| formula | system | method | remark | site spin magnetisation (Voronoi-cell integration) [electrons] |
|---|---|---|---|---|
| c-silicon | Tl(Si), charge 0, spin 1/2, about C3v symmetry, nucleus: Si with 4 Si at 2.35 to 2.36 Å, 6.14 Å from the atom with the most spin, mean of 3 alike | DD-PBE0 on HSE06 geometries | probably depends on the cell's size | 0.021 |